Simulation summary

Within harmonic transition-state theory on optB88-vdW//rev-vdW-DF2, the reaction SiF* + H* → HF* + Si* on Rh(211) (remark: the same calculation in rev-vdW-DF2 missed its lab check on barriers) is found to have a log10 of the forward rate constant in site⁻¹ s⁻¹ at 200 °C and unit coverages of -7.5, a log10 of the forward rate constant in site⁻¹ s⁻¹ at 300 °C and unit coverages of -3.9, a log10 of the forward rate constant in site⁻¹ s⁻¹ at 400 °C and unit coverages of -1.4 and a 300 °C reverse rate constant per site at unit coverages, log10(k/s⁻¹) of 9.8.

Within harmonic transition-state theory on r2SCAN+rVV10//rev-vdW-DF2, the reaction CHC(O)CHC(C)O* → CC(O)CHC(C)O* + H* on Mo(111) (remark: the same calculation in rev-vdW-DF2 missed its lab check on barriers) is found to have a log10 of the forward rate coefficient in s⁻¹ at 200 °C of 4.8, a log10 of the forward rate coefficient in s⁻¹ at 300 °C of 6.3, a log10 of the forward rate coefficient in s⁻¹ at 400 °C of 7.4 and a 300 °C reverse rate constant per site at unit coverages, log10(k/s⁻¹) of 5.6.

Within harmonic transition-state theory on rev-vdW-DF2, IrCl3* + Si(CH3)3* → IrCl2* + SiCl(CH3)3* on Ir(111) (remark: this method missed its lab check on barriers) is found to have a log10 of the forward rate constant in site⁻¹ s⁻¹ at 200 °C and unit coverages of -2.3, a log10 of the forward rate constant in site⁻¹ s⁻¹ at 300 °C and unit coverages of 0.4 and a log10 of the forward rate constant in site⁻¹ s⁻¹ at 400 °C and unit coverages of 2.3.

Within harmonic transition-state theory on RPBE//rev-vdW-DF2, cleavage of fluorine from surface-bound SiH3F, with SiH3 and F both staying adsorbed, on NiSi2(111) terminated by silicon is found to have a log10 of the forward rate coefficient in s⁻¹ at 200 °C of 0.3, a log10 of the forward rate coefficient in s⁻¹ at 300 °C of 2.3, a log10 of the forward rate coefficient in s⁻¹ at 400 °C of 3.8, a 300 °C reverse rate constant per site at unit coverages, log10(k/s⁻¹) of -3.7 and a log10 γ at 300 °C, γ = reaction probability per gas-surface collision of -13.6.